Computed values

Calculations on Hf(MeCp)2Me(OMe) adsorbed on bare W(110) (molecular adsorption, coverage 0.67 nm⁻²) with r2SCAN+rVV10 (remark: partly dissociated, with a bond stretched by over 18%; at best metastable, as a reacted form is lower in r2SCAN+rVV10) yield a shortest Hf(adsorbate)-W(surface) bond length of 3.07 Å, a shortest C(adsorbate)-W(surface) bond length of 2.26 Å, a shortest O(adsorbate)-W(surface) bond length of 2.14 Å, a shortest H(adsorbate)-W(surface) bond length of 1.98 Å, a largest Hf-C bond length change upon adsorption of 0.559 Å and a largest Hf-O bond length change upon adsorption of 0.128 Å.